DFT results

According to DFT-r2SCAN, LaAg$_{3}$O$_{4}$ (space group Pm$\bar{3}$n, no. 223) has a net magnetic moment μ of 0.00 Bohr magnetons per atom.
According to DFT-r2SCAN, an interstitial H atom in Lu$_{15}$In$_{4}$ZrN$_{20}$ (space group R3m, no. 160) has a binding energy (BE) of one additional H atom of -0.92 eV.
At the DFT-HSE06 level, HfSb$_{2}$O$_{5}$ (space group Pbcn, no. 60) shows a calculated smallest direct gap of 3.36 eV, a calculated electronic band gap E$_{g}$ with SOC included of 3.23 eV, a mass density of 6.60 g/cm3 and a formation energy with respect to competing phases of 90 meV per atom.
At the r²SCANh level, Ca$_{15}$Sc(BO$_{3}$)(SeO$_{3}$)$_{15}$ (space group P1, no. 1) shows a mass density of 3.90 g/cm3.
At the DFT-r2SCAN level, Fe$_{2}$MnAl (space group I4/mmm, no. 139) shows a volume per atom of 12.7 Å³/atom.
At the DFT-HSE06 level, SrLaTaO$_{4}$F$_{2}$ (space group P$\bar{1}$, no. 2) shows a calculated band gap of 5.90 eV.
At the DFT-r2SCAN level, ThCuPO (space group P4/nmm, no. 129) shows a volume per atom of 15.7 Å³/atom.
At the DFT-HSE06 level, BiTeOF$_{7}$ (space group P$\bar{1}$, no. 2) shows a volume per atom of 19.8 Å³/atom.
According to DFT-HSE06, Dy15AsO24 (space group P1) (remark: 4f levels left out) has a calculated band gap of 4.71 eV.
At the DFT-r2SCAN level, Li$_{2}$ZnSiC$_{2}$ (space group I$\bar{4}$2d, no. 122) shows a hydrogenic donor ionization energy E$_{D}$ of 24.3 meV, a donor Bohr radius of 21.1 Å and an ε$_{static}$ (point-charge screening) of 13.9.
At the DFT-r2SCAN level, Al17P18H3 (space group Cm) shows a mass density of 2.26 g/cm3, a formation energy with respect to competing phases of 29 meV per atom and a cohesive energy of the solid of 4.04 eV atom⁻¹.
At the DFT-r2SCAN level, Ag2TeO2F4 (space group Pbcn) shows a formation enthalpy of -1.36 eV atom⁻¹.